HISS + one-dimensional multiphonon theory with HSE06 coupling run on IGZO [P2/m], (V_{O}–Al_{Ga}) defect complex, ordered cation arrangement, at the O site with 2 Ga and 2 Zn nearest neighbours, mean distance 1.99 Å, net magnetization 1 μB in charge state +1 and 0 μB in charge state 0, metastable structure in charge state +1 (remark: one charge is never the lowest (negative U); the pair isn't bound at some charges; other routes probably dominate; such values missed their lab check badly, and real capture can be far faster) finished: hole capture cross section by direct multiphonon emission at room temperature for the defect in charge state 0 = 3.5e-21 cm²